DFT results

crystal & space group & case & theory & result \\
\hline
HfFe₂Pd₉ intermetallic & P4/mmm, No. 123 & +2% biaxial strain in (110), no Poisson relaxation & PBEsol+DMFT & maximum PM-phase persistent d-shell moment 3.053 μB; largest instantaneous d-shell moment m_inst 3.151 μB \\
RuCo₃Rh intermetallic & R3m, No. 160 & - & PBEsol+DMFT & maximum PM-phase persistent d-shell moment 0.838 μB; largest instantaneous d-shell moment m_inst 1.649 μB; QP mass enhancement 2.025 \\
NbCo₂ intermetallic & P6₃/mmc, No. 194 & (0001) plane strained biaxially by +1.6% & PBEsol+DMFT & maximum PM-phase persistent d-shell moment 0.388 μB; largest instantaneous d-shell moment m_inst 1.757 μB; QP mass enhancement 1.457 \\
Sr₂CoCuP₂ (strontium cobalt copper phosphide) & P-6m2, No. 187 & - & PBEsol+DMFT & maximum PM-phase persistent d-shell moment 0.621 μB; largest instantaneous d-shell moment m_inst 1.475 μB; QP mass enhancement 1.702 \\